Simulation summary

Hf₃Zr₄TiN₈ (P3m1, trigonal), carbon dopant on a nitrogen site (site 2 of 8), 4.17% C
functional: OFR2
near-Fermi-level density of states (DOS, window half-width ≈ 0.4 eV): 0.277 states/eV per atom

MgLaNi₂As₂ (C2/m, monoclinic), lead dopant on a magnesium site, 1 in 4
functional: PBEsol
near-Fermi-level density of states (DOS, window half-width ≈ 0.4 eV): 0.542 states/eV per atom

TiRuGe (Pnma, orthorhombic), neutral missing ruthenium atom, 24-atom cell
functional: r2SCAN
near-Fermi-level density of states (DOS, window half-width ≈ 0.4 eV): 0.561 states/eV per atom

Ba₂RuO₂Se₂ (C2/m, monoclinic), (010) surface plane, 8.0 Å film
functional: r²SCAN+D3(BJ)-ATM
remark: doubtful: it includes the strain energy of another functional's geometry
surface energy σ: 0.81 J m⁻²

Zr₂Pt₃S₅Se₅ (P3m1, trigonal)
functional: r²SCANh
theoretical largest gap near EF: 0.745 eV
theoretical HOMO-LUMO gap: 0.745 eV

Au₅BiS₄ (P1̄, triclinic), (100) surface plane, 4.0 Å film
functional: r2SCAN
near-Fermi-level density of states (DOS, window half-width ≈ 0.2 eV): 0.344 states/eV per atom

CsI₂Br (Pnma, orthorhombic), (010) surface plane, 13.1 Å film
functional: TM
conduction band minimum below the vacuum level: 3.62 eV

β-RbCO₂, (010) surface plane, 5.6 Å film
functional: PBEsol
surface energy σ: 1.39 J m⁻²

CaPtZn₃ (Cmcm, orthorhombic)
functional: PBEsol
volume per atom: 18.2 A^3/atom

Au₅Cu₄Ge (P4/mmm, tetragonal)
functional: HSE06
remark: doubtful: it includes the strain energy of another functional's geometry
formation energy: -0.01 eV atom⁻¹

LaNiAgSi₂ (P4/nmm, tetragonal), (100) surface plane, 4.2 Å film
functional: vdW-DF3-opt1
electron work function: 3.24 eV

Ti5In4Al (P4/mmm)
functional: PBEsol
near-Fermi-level density of states (DOS, window half-width ≈ 0.2 eV): 0.871 states/eV per atom

Ca₄SnGeTe₆ (C2/m, monoclinic)
functional: MACE-MPA-0 (machine-learned potential)
Debye temperature (elastic): 234.4 K

Mn₂Ge (I4/mmm, tetragonal), (100) surface plane, 8.8 Å film
functional: r2SCAN
surface energy σ: 1.32 J m⁻²

RbNaO (P4/nmm), (100) surface, 6.1 Å film
functional: SCAN
VBM depth below vacuum: 2.53 eV

Ni2Cu13 (P-1)
functional: PBEsol
near-Fermi-level density of states (DOS, window half-width ≈ 0.4 eV): 0.428 states/eV per atom
Voigt–Reuss–Hill shear modulus: 65.59 GPa
E_VRH: 175.2 GPa
ν (Hill average): 0.335
longitudinal sound speed in the polycrystalline material: 5.316 km/s
polycrystalline shear wave velocity: 2.646 km/s

Tl₃CoCl₅ (I4/mcm, tetragonal), neutral native thallium interstitial, 36-atom cell, from the pure elements
functional: r²SCAN+rVV10
remark: doubtful: it includes the strain energy of another functional's geometry
E_f: 0.79 eV

CsRb₄F₅ (C2/m, monoclinic)
functional: LDA
theoretical band gap Eg: 5.12 eV

Mg8LaAg4 (I4/mmm)
functional: PBEsol
formation energy: -0.21 eV atom⁻¹

InAl2B2As5 (R3m), (11-20) surface, 3.8 Å film
functional: HISS
conduction band minimum below the vacuum level: 3.82 eV

CrB-type YSi, arsenic dopant on a silicon site, 1 in 16
functional: PBEsol
near-Fermi-level density of states (DOS, window half-width ≈ 0.4 eV): 0.528 states/eV per atom

FrPbBi (Imm2), (100) surface, 10.3 Å film
functional: MS1
theoretical lowest direct band-gap energy E_dir: 0.973 eV

InN, rhodium dopant on an indium site, 1 in 18
functional: PET-OMat-S (machine-learned potential)
energy of substitution: 3.07 eV

Pb₄CdS₅ (Immm, orthorhombic), (010) surface plane, 11.7 Å film
functional: HSE06
conduction band minimum below the vacuum level: 2.91 eV